At the r²SCAN+U+rVV10 level, the rhombohedral TiGeO<sub>3</sub> (0001) surface (R-3) shows a surface energy of 0.1 J/m².
At the r2SCAN level, the (100) surface of La2GeS (I41/amd) shows a surface energy of 0.7 J/m².